Simulation summary

## unsupported (112) nanosheet comprising 8 cationic layers of t-HfO2 (P42/nmc), indexed on a 3.6 × 3.6 × 5.2 Å cell, at -1.5% biaxial strain, bare
one-shot HSE06 on r2SCAN+rVV10 orbitals and geometries results
remark: not checked against measurements; it may have no barrier to the lower form; only metastable; the k-mesh can miss a band edge
IP (average of both sides): 6.96 eV
mean of the top- and bottom-surface EAs: 1.77 eV
calculated bandgap (counting any surface states): 5.2 eV

## wurtzite GaN with Y on 16.7% of the cation sites, (0001) film at +1% biaxial strain, one quasi-random Ga40Y8N48 cell
DFT-PBEsol results
remark: not checked against measurements
electromechanical coupling coefficient k_t²: 7.5 %

## amorphous 2:1:2 indium-gallium-zinc oxide, O atom (bonded to 1 In, 1 Ga and 2 Zn; 2.56 Å from the defect) at an O vacancy (charge +2; the missing O was bonded to 2 In, 1 Ga and 1 Zn; nearest metals Ga at 2.1 Å, Zn at 2.4 Å, In at 2.4 Å, In at 2.6 Å and Ga at 3.2 Å)
DFT-r2SCAN results
remark: not checked against measurements; a learned potential made the glass; without the cell's charged background, about 0.2 eV higher per unit of positive charge; with the core hole its sign may differ
initial-state O 1s core-level binding energy shift relative to the O average in the defect-free film: 0.30 eV
initial-state ΔBE(O 1s) vs. the same atom without the defect: 0.28 eV

## Sn-doped In2O3 (Ia-3, 4.8×10²⁰ cm⁻³, 1.56% of In sites substituted), periodic array of neutral dopants, site beside 6 O, at the undoped r2SCAN lattice, site symmetry -3, no spin-orbit coupling
DFT-r2SCAN results
remark: not checked against measurements; another form is close in energy, and other methods may prefer it
EV(doped) − EV(undoped) with the host cores aligned: -0.016 eV
unfolded weight at the valence band edge Ev: 96 %
Sn contribution to the valence band maximum: 0.0 %
dopant-induced CB edge shift (host-core reference): -0.048 eV
spectral weight PKm(k) of the conduction band edge state: 99 %
atom-projected weight of Sn at the conduction band edge EC: 1.2 %